At the rVV10 level, the point defect Cl_Se (site 4 of 4) in SnPbGe₂Se₄ (space group Pm, no. 6) (under +2.25% of biaxial strain in the (001) plane (on the ordered crystal's own axes), 25% Cl) shows a unit cell dimension a of 4.624 Å, a length of lattice vector b of 4.242 Å, a c of 11.36 Å, an avg. dopant–NN distance (3 neighbors) of 2.844 Å and a volume change per atom of -1.273 %.

According to PET-OMAD-S (machine-learned potential), 1T-TiSe₂ (remark: doubtful: it includes the strain energy of another functional's geometry) has a ΔEf of -1.14 eV per atom.

At the MACE-MPA-0 (machine-learned potential) level, BaPbTi₂O₆ (barium lead titanium oxide) (space group P4mm, no. 99) shows a V/N of 14.3 Å³ per atom.

At the CHGNet 0.3.0 (machine-learned potential) level, the (112̄0) face of InGaAsSb (space group R3m, no. 160) (4.3 Å film) shows an E_surf of 0.21 J m-2.

According to GGA-PBE, the (112̄0) face of Ga₄P₂AsSb (space group R3m, no. 160) (4.1 Å film) has an E_vac − E_CBM of 3.72 eV.

According to PET-MAD-S 1.6 (machine-learned potential), Al (space group I4/mmm, no. 139) has a shear modulus (VRH average) of 31.25 GPa, a VRH-averaged elastic modulus E of 83.42 GPa, an elastic stiffness c11 of 131.9 GPa, an elastic stiffness c12 of 53.55 GPa, an elastic stiffness c13 of 67.65 GPa and an elastic stiffness c33 of 114.7 GPa. Measurements on Al (A1 (fcc), Fm-3m) find a shear modulus of 27.2 GPa (polycrystal). Measurements on Al (Fm-3m) find a Young's modulus of 70 GPa (bulk).

According to r²SCAN, Ti2CuAl3 (space group Cm) has a density of electronic states g(E) within roughly 0.2 eV on either side of the Fermi level of 0.691 states/eV per atom.

At the GGA-PBEsol level, the point defect Mn_Ti (site 3 of 3) in Ti₃Co₄Al₅ intermetallic (space group Pm, no. 6) (1 in 6) shows a substitutional energy of 1.12 eV.